hexagonal La2O3 (space group P-3m1), +4.5% shear strain between [1-100] and [0001] by DD-r2SCANH => theoretical band gap E_g 6.0 eV; vs experimental value: unstrained La2O3 (P-3m1): band gap 6.0 eV (approximate)